transition-state theory on r²SCAN+rVV10 run on (2×1)-reconstructed Si(100) carrying one Br on every dimer atom, etch step (*Si)SiBr3 + *Si-Br → *Si-*Si + SiBr4(g), where the two that stay were already bonded before the step (SiBr4 leaving, with a neighbour's Br; once the site has reacted with 2 HBr), 1.18 nm² cell (remark: this method missed its lab check on barriers; includes the strain of a crowded layer) finished: log10 of the rate constant of crossing the barrier in s⁻¹ (25 °C) = 3.1, log10 of the rate constant of crossing the barrier in s⁻¹ (250 °C) = 7.7, log10 of the rate constant of crossing the barrier in s⁻¹ (600 °C) = 10.2
B2GP-PLYP-D3(BJ)//ωB97X-D3(BJ) run on the gas-phase dissociative electron attachment e⁻ + AgF2 → AgF + F⁻ (remark: not checked against measurements) finished: thermochemical threshold energy at 0 K = -1.50 eV
ωB97M-V without VV10//ωB97X-D3(BJ) run on gaseous HfCp(NH2)2, name: diamido(cyclopentadienyl)hafnium finished: dipole moment = 0.28 D
rev-vdW-DF2 run on CH2NH adsorbed on Si-terminated tetragonal MoSi2(112) (remark: this method missed its lab check) finished: adsorption energy (negative if bound) = -1.76 eV, formation energy (against CH4(g), NH3(g) and H2(g)) = 0.65 eV
DD-RSH-CAM run on cadmoselite (cadmium(II) selenide), point defect Ru_i (remark: a lower state may be missing; a charge may not be stable; a further charge may be stable; this method missed its lab check) finished: highest stable charge = 3 e
RPBE run on Cu_3 cluster adsorbed on Ru(0001), unreacted with the surface (remark: the same calculation in r2SCAN+rVV10 missed its lab check) finished: energy of the heaped or upright form less the flat-lying form = 1.25 eV
r²SCAN+rVV10 run on a free-standing (001) film of 6 cation layers cut from polar orthorhombic (Pca21) HfO2, polar axis c, 1×2 cell, with 2 × (OH⁻ added on the positive face and H⁺ added on the negative face), doped with 1 Al for Hf and 1 F for O per 52 Å² cell, dopants in the middle layers (remark: not checked against measurements; sensitive to the arrangement of H; its sign can depend on which middle layer the dopants took) finished: change on doping in the vacuum-level step (polarization's positive face minus polarization's negative face) = 0.03 eV
LAK + defect scattering theory run on Ni5Al3 intermetallic [Cmmm], point defect Cl_Ni, the 4e Ni site, with the a axis shorter than b (remark: not checked against measurements) finished: residual resistivity in the dilute limit (averaged over directions) = 45.7 μΩ cm per at.%
B2GP-PLYP-D3(BJ)//ωB97X-D3(BJ) run on electron-impact ion-pair formation from gas-phase MgHCl giving MgH⁺ and Cl⁻ (remark: not checked against measurements) finished: thermochemical threshold energy at 0 K = 8.29 eV
r²SCAN+rVV10 run on clean Si(001)-2×1, strained by −3.0% in its plane, with its top layer of P, reaction 2 P (top layer) → P2(g) + a dimer vacancy (desorption of a group V dimer) at the two atoms of one dimer (bare P and bare P), 2.22 nm² cell (remark: not checked against measurements; for the first to leave a perfect terrace) finished: reaction energy (to the separated products) = 6.30 eV
r²SCAN-D4//ωB97X-D3(BJ) run on gas-phase dissociative ionization e⁻ + Rh(iPr-amd) → Rh + iPr-amd⁺ (rearranged) + 2 e⁻, iPr-amd: N,N'-diisopropylacetamidinato (remark: not checked against measurements; a ground state's spin is unsure; an atom's spin-orbit lowering may be too small) finished: thermochemical threshold energy at 0 K = 8.67 eV
HSE06 on r²SCAN+rVV10 geometries run on wurtzite AlN doped with 25% In on the cation sites, with the dopants aligned in continuous columns along the c axis, stress-free, Al36In12N48 cell, lowest unconstrained path found for polarization reversal in 48 formula units finished: theoretical band gap (at the transition state) = 3.44 eV
CCSD(T)//ωB97X-D3(BJ) run on gas-phase dissociative ionization e⁻ + BH(OEt) → BH⁺ + OEt + 2 e⁻ (remark: not checked against measurements; a structure keeps a stray imaginary mode) finished: thermochemical threshold energy at 0 K = 14.77 eV
PBEsol run on tantalum heminitride [P-3m1], randomly distributed H_N substitutional defects, 6.1 per 100 lattice sites, or 18% of the N sites finished: density = 15.8 g/cm³, volume change from the perfect crystal with as many sites (uncertain by 0.5 points or more) = -0.9 %
r²SCAN run on alpha-aluminum(III) oxide, nearest-neighbor H_i–H_i pair, charge +2, C1 symmetry, local vibrational mode: the 5th highest of 6, shared by the defect's H and H finished: harmonic wavenumber = 1072 cm-1
r²SCAN+rVV10 run on a-Ta2O5 with an OH site density of 4.7 sites/nm², reaction O-H* + Ru(dmpd)2 → O-Ru(dmpd)* + Hdmpd (Ru(dmpd)2 = bis(2,4-dimethylpentadienyl)ruthenium), 1.27 nm² cell (remark: not checked against measurements; one patch of a glass that a learned potential made; the slab has a lower form) finished: reaction energy (from the separated reactants to the separated products) = 0.10 eV